| Formula | Case | Functional | Result |
|---|---|---|---|
| subsurface interstitial H under the ferromagnetic Ni(100) surface | 1.8 H atoms/nm², most stable site up to 2.15 Å deep | rev-vdW-DF2 | signed vertical distance of H above the clean slab's top atoms -1.71 Å; nearest-neighbor H–Ni distance 1.77 Å; net Bader charge of H -0.15 e; Δm<sub>tot</sub> of the slab -0.7 μB |
| transition state for H diffusion into Mo(111) | 1.9 H atoms/nm², between its most stable site up to 2.15 Å deep and that 2.15 to 4.3 Å deep | rev-vdW-DF2 | signed vertical distance of H above the clean slab's top atoms -3.33 Å; nearest-neighbor H–Mo distance 1.76 Å; net Bader charge of H -0.47 e |